Q: What does DFT (r2SCAN) give for the Mg-Hf-Ni-Al compound MgHf$_{2}$Ni$_{4}$Al (P$\bar{3}$m1) (+0.5% (10$\bar{1}$0) biaxial strain)?
A: The average volume per atom is 14.6 Å³ per atom.

Task: estimate the r²SCAN-L result for MgV2TaO6 (R3) (remark: doubtful: it includes the strain energy of another functional's geometry).
Answer: ΔH$_{f}$ -2.71 eV per atom

Q: What does DFT-PBEsol give for the Cr-Ni-Al compound CrNi$_{2}$Al (P4$_{2}$/mmc)?
A: The total magnetic moment per atom is 0.74 μB/atom.

Task: estimate the rVV10 result for gold fluoride (AuF$_{2}$) (Cmce).
Answer: bulk modulus B$_{0}$ 44 GPa

Experiment gives unstrained BaZrO3 (cubic perovskite, Pm-3m) a band gap of 5.33 eV.
Q: What does hybrid DFT (HSE06) give for BaZrO3 (I4/mcm) (+6.75% shear strain between [100] and [001])?
A: The calculated band gap is 4.54 eV.

Task: estimate the DD-PBE0 result for ordered Cs$_{0.5}$Rb$_{0.5}$HCl$_{2}$ (I422) (pressure: 1 GPa).
Answer: calculated band gap 8.64 eV

Task: estimate the DFT-PBEsol result for barium platinum phosphide (BaPt$_{2}$P) (I4$_{1}$/amd) (+3% (110) biaxial strain).
Answer: density of states within about 0.2 eV of the Fermi energy 0.333 states/eV per atom, strain energy per atom 15.40 meV atom⁻¹ and average in-plane normal stress (+ tensile, − compressive) 3.254 GPa

Q: What does DFT-PBEsol give for CoRhPt4 (Cmmm)?
A: The density of states within about 0.2 eV of the Fermi energy is 1.222 states/eV per atom, the spin polarization near E$_{F}$ is -18.14 %, the largest atomic spin magnetic moment is 1.998 μ_B and the μ$_{orb}$ of the most magnetic element is 0.050 μ_B.

Task: estimate the DFT-PBEsol result for Nb6PdGa (Pm-3).
Answer: average volume per atom 16.8 Å³ per atom

Q: What does DFT (r2SCAN) give for scandium iron carbide (ScFeC$_{2}$) (Amm2)?
A: The total magnetic moment per atom is 0.40 μB/atom.

Task: estimate the DFT (r2SCAN) result for In$_{4}$Al$_{2}$P$_{5}$As (P3m1) (same cell size and shape as In$_{4}$Ga$_{2}$P$_{5}$As).
Answer: average nearest-neighbor distance ⟨d$_{NN}$⟩ 2.476 Å and ⟨d$_{NN}$⟩ (Al site, 4-fold coordination) 2.445 Å

Q: What does AM05 give for lithium silver niobium selenide (LiAg$_{2}$NbSe$_{4}$) (P$\bar{4}$2m)?
A: The ΔH$_{f}$ is -0.56 eV per atom.

Task: estimate the HSE12s result for the Y-Zr-Pt compound YZrPt$_{2}$ (P4/mmm).
Answer: calculated band gap 0.00 eV

Task: estimate the r²SCAN0 result for Cd$_{2}$Al$_{2}$Se$_{3}$Te$_{2}$ (P$\bar{3}$m1).
Answer: calculated lowest direct bandgap 2.836 eV

Task: estimate the MACE-MPA-0 (machine-learned potential) result for ordered Ta$_{0.875}$Nb$_{0.125}$ (Pmmm).
Answer: ΔH$_{f}$ 0.00 eV per atom

Task: estimate the hybrid DFT (HSE06) result for In3Al2PSb4 (C2) (-3% biaxial strain in the (001) plane).
Answer: calculated band gap 1.25 eV